Computed values

Formula	Space group	Case	Method	Result	observed
SnPdSb2	R3m	-	PBEsol	mass density 6.496 g/cc; average distance from each atom to its closest neighbor 2.648 Å; unit-cell parameter a 4.243 Å; cell parameter along the c axis 23.05 Å; average nearest-neighbor distance at the 4-coordinate Pd site 2.589 Å	-
ordered Hf0.5Ti0.5GeO4	C2/m	-	PBEsol	conduction-band effective mass 0.47 m_0	-
KBiRu2O6	P4/mmm	-	PBE	average DOS within approximately ±0.2 eV of the Fermi level 0.523 states/eV per atom	-
TaPb2ScO6	Pmm2	-	PBEsol	conduction-band effective mass 0.32 m_0	-
NbW7	P-4m2	+1.6% uniaxial strain along [100]	PBEsol	V/N 16.3 Å³ per atom	-
CuCo	P-6m2	-	EAM (force field)	c44 49.47 GPa; ν_VRH 0.311; isotropic aggregate VP 5.011 km/s; polycrystalline transverse sound velocity 2.625 km/s; θD^el 387.4 K	-
ordered Ta0.875Nb0.125C	C2/m	-1% biaxial strain in the (001) plane	r²SCAN+D3(BJ)	average DOS within approximately ±0.4 eV of the Fermi level 0.302 states/eV per atom	-
NbTiMo2	Fm-3m	-	PET-MAD-S 1.6 (machine-learned potential)	Voigt–Reuss–Hill shear modulus 39.22 GPa; polycrystalline Young's modulus (Hill) 108.1 GPa; c11 213.4 GPa; c12 116.2 GPa; c44 33.96 GPa; ν_VRH 0.379	-
V3Ga3N8	Pm	+3% uniaxial strain along [001]	PBEsol	V/N 12.6 Å³ per atom	-
Zr2PbBaO6	Amm2	-	HSE06	calculated band gap Eg 5.00 eV	-
Co8WNbTi2	Pmm2	-	SevenNet-l3i5 (machine-learned potential)	Voigt–Reuss–Hill shear modulus 70.12 GPa; polycrystalline Young's modulus (Hill) 188.9 GPa; ν_VRH 0.347; isotropic aggregate VP 5.618 km/s; polycrystalline transverse sound velocity 2.718 km/s; θD^el 393.9 K	-
rutile ZnF2	P42/mnm	+1.6% biaxial strain in the (001) plane	PBE0@PBE	calculated lowest direct band-gap energy E_dir 6.917 eV	unstrained ZnF2 (P42/mnm): band gap = 7.0 eV
Ga4Se3S	P3m1	+2% uniaxial strain along [1-100], other dimensions held	PBE+D3(BJ)	conduction-band effective mass 0.12 m_0	-
cubic BiRb3	-	+1.6% uniaxial strain along [110]	PET-OMAD-S (machine-learned potential)	V/N 44.4 Å³ per atom	-
Zr2HfBa3O9	Cmmm	-1.5% biaxial strain in the (001) plane	PBEsol	strain energy per atom 8.358 meV atom⁻¹; mean in-plane stress (negative in compression) -6.056 GPa	-
Sn2Ni5Pd	Pmm2	-	PBE	mass density 9.698 g/cc; average distance from each atom to its closest neighbor 2.593 Å; unit-cell parameter a 4.334 Å; lattice constant b 5.508 Å; cell parameter along the c axis 4.571 Å; average nearest-neighbor distance at the 12-coordinate Ni site 2.675 Å	-
ordered AlP0.375As0.625	R3m	-1% biaxial strain in the (0001) plane	PBEsol	calculated band gap Eg 1.09 eV	-
ilmenite-type TiMgO3	-	-	GW (G₀W₀@PBEsol)	calculated lowest direct band-gap energy E_dir 5.941 eV	band gap = 3.7 eV (geikielite)
TiWO5	Amm2	+1.2% biaxial strain in the (010) plane	vdW-DF	calculated band gap Eg 0.00 eV	-
PbBa2O4	Pbam	-	PBEsol	average distance from each atom to its closest neighbor 2.331 Å; unit-cell parameter a 6.475 Å; lattice constant b 10.58 Å; cell parameter along the c axis 3.586 Å; average nearest-neighbor distance at the 7-coordinate Ba site 2.723 Å	-
MgMnO2	Cm	-	PET-OMat-S (machine-learned potential)	Voigt–Reuss–Hill shear modulus 36.67 GPa; polycrystalline Young's modulus (Hill) 98.78 GPa; maximum phonon frequency at Γ (simulation cell) 506.6 cm-1; ν_VRH 0.347; isotropic aggregate VP 6.697 km/s; polycrystalline transverse sound velocity 3.243 km/s	-
MoSn3S8	R-3m	-	PET-MAD-S 1.6 (machine-learned potential)	lowest zone-center optical phonon frequency (negative if imaginary) 46.80 cm-1	-
SbTaC2	P3m1	-	r²SCAN+rVV10	average DOS within approximately ±0.4 eV of the Fermi level 0.210 states/eV per atom	-
V4LuLi3O12	P1	-	PBE+U	unit-cell parameter a 6.330 Å; lattice constant b 6.359 Å; cell parameter along the c axis 6.402 Å	-